DFT results

When an O atom (bonded to 1 In, 1 Ga and 1 Zn; 3.98 Å from the defect) at an O vacancy holding one H (charge -1; as H on metal; the missing O was bonded to 2 In and 1 Zn; nearest metals In at 2.0 Å, In at 2.1 Å, Zn at 2.4 Å, Ga at 2.8 Å and Ga at 2.9 Å) in InGaZnO₄ (amorphous) is calculated with LAK on r2SCAN geometries (remark: such values missed their lab check; a learned potential made the glass; metals trap two of the electrons, and in HSE06 such forms are almost never as stable as charge +1), the quadrupole coupling C_Q of ¹⁷O is 4.11 MHz.
When an O atom (of a hydroxyl; neighbours Ga at 1.91 Å (which has 5 O), Zn at 2.08 Å (5 O); H at 0.971 Å; 0.97 Å from the defect) at interstitial H (charge +1; as a hydroxyl; nearest metals Ga at 2.4 Å, Zn at 2.5 Å, Ga at 2.5 Å, Ga at 2.8 Å and In at 2.9 Å) in amorphous mixed oxide of indium, gallium and zinc in the atomic proportions 2:2:1 is calculated with DFT (r2SCAN) (remark: such values missed their lab check; a learned potential made the glass; includes a lasting rearrangement of the glass), the quadrupole coupling C_Q of ¹⁷O is -5.89 MHz and the field-gradient asymmetry η is 0.73.
We ran LAK on r2SCAN geometries on an O atom (bonded to 3 In; 2.95 Å from the defect) at an O vacancy holding one H (charge +1; as H on metal; the missing O was bonded to 3 In; nearest metals In at 2.0 Å, In at 2.1 Å, In at 2.8 Å, In at 3.3 Å and In at 3.7 Å) in amorphous In-Zn oxide (In:Zn = 2:1) (remark: such values missed their lab check; a learned potential made the glass) and found that its quadrupole coupling C_Q of ¹⁷O is -5.28 MHz.
We ran LAK on r2SCAN geometries on an O atom (bonded to 2 Ga and 1 Zn at 1.84 to 1.94 Å) (the lower in coupling of 2 such) in amorphous mixed oxide of indium, gallium and zinc in the atomic proportions 1:2:1 (no defects, quench #4) (remark: such values missed their lab check; a learned potential made the glass) and found that its quadrupole coupling C_Q of ¹⁷O is 2.96 MHz.
When an O atom (bonded to 2 In and 2 Zn; 2.90 Å from the defect) (the lower in coupling of 2 such) at an O vacancy holding two H (charge 0; as two H on metals; the missing O was bonded to 4 In; nearest metals In at 2.1 Å, In at 2.1 Å, In at 2.3 Å, In at 2.5 Å and In at 3.5 Å) in a-InZnO (In:Zn = 1:1) is calculated with DFT (r2SCAN) (remark: such values missed their lab check; a learned potential made the glass; includes a lasting rearrangement of the glass), the quadrupole coupling C_Q of ¹⁷O is -1.71 MHz and the field-gradient asymmetry η is 0.33.
When an O atom (bonded to 2 Ga and 2 Zn; 2.48 Å from the defect) (the lower in coupling of 2 such) at an O vacancy holding two H (charge 0; as two H on metals; the missing O was bonded to 1 Ga and 3 Zn; nearest metals Ga at 1.8 Å, Zn at 2.0 Å, Zn at 2.2 Å, Zn at 2.2 Å and Ga at 3.0 Å) in amorphous mixed oxide of indium, gallium and zinc in the atomic proportions 1:3:2 is calculated with DFT (r2SCAN) (remark: such values missed their lab check; a learned potential made the glass), the quadrupole coupling C_Q of ¹⁷O is -3.73 MHz and the field-gradient asymmetry η is 0.56.
When an O atom (bonded to 3 In; 1.80 Å from the defect) at interstitial H (charge +1; as a hydroxyl; nearest metals In at 2.6 Å, In at 2.6 Å, In at 2.9 Å, In at 3.0 Å and In at 3.2 Å) in amorphous In2O3 is calculated with LAK on r2SCAN geometries (remark: such values missed their lab check; a learned potential made the glass; the sign means little, as η is near 1), the quadrupole coupling C_Q of ¹⁷O is 2.33 MHz.
When an O atom (bonded to 1 In and 2 Ga; 3.42 Å from the defect) at interstitial H (charge -1; as a hydroxyl; nearest metals Ga at 2.5 Å, In at 2.7 Å, Ga at 2.8 Å, In at 3.1 Å and Ga at 3.3 Å) in a-InGaO (In:Ga = 1:1) is calculated with HSE06 on r2SCAN geometries (remark: such values missed their lab check; a learned potential made the glass; it may ionize in a larger cell; metals trap two of the electrons, and in HSE06 such forms are almost never as stable as charge +1; includes a lasting rearrangement of the glass), the quadrupole coupling C_Q of ¹⁷O is 5.89 MHz.